DFT results

With r2SCAN, we obtain for La2ZrO5 (P21/m) a net magnetic moment μ of 0.00 Bohr magnetons per atom.
Calculations on Li12AgTi5Si6O29 (P4mm) with HSE06 (remark: the magnetic order is undecided) yield a net magnetic moment μ of 0.02 Bohr magnetons per atom.
Calculations on Ho2Mn2Fe2Si2CN (C2/m) (double counting: fixed, kelvin: 600) with PBEsol+DMFT at 600 K with a fixed double counting (remark: 4f levels left out) yield a minimum of the magnetic-ion character at the VBM and at the CBM (DMFT, 0 if gapless or if the gap is set by a wide band) of 0.00 %.
Experiment gives MoN (phase not stated) a formation enthalpy of -17 kcal/mol. Calculations on delta1-MoN with the RPA on formation and cohesion (on r2SCAN's orbitals) yield an E_coh (RPA) of 5.85 eV atom⁻¹ and a RPA formation energy of -0.30 eV atom⁻¹.